* C on Si's site with added F near the interface of nitrided SiO2 on the polar faces of 4H-SiC, 3.2 Å into the 4H-SiC from interface 1, the Si face, (0001), of 4H-SiC against nitrided SiO2: HSE06 (remark: one site in one model; not checked against measurements) passivation reaction energy referenced to F2 molecules, with the Fermi level at midgap of 4H-SiC (negative = exothermic) -0.85 eV, passivation energy E_pass (HF in, 1/2 H2 out, negative = exothermic) at midgap Fermi level of 4H-SiC 2.06 eV